Calculated properties

[DFT-LDA] wurtzite Al0.67Sc0.33N doped with 16.7% La on the cation sites, (0001) film with ε_xx = ε_yy = -1% in the film plane, one Al24Sc16La8N48 SQS supercell, all dipoles reversed together via the layered hexagonal structure (remark: not checked against measurements): switching barrier = 257.7 meV per formula unit, energy of the reversed state relative to the start, with the dopants left in place = 1.3 meV per formula unit, spontaneous polarization (half the charge switched along c) = 100.9 μC/cm²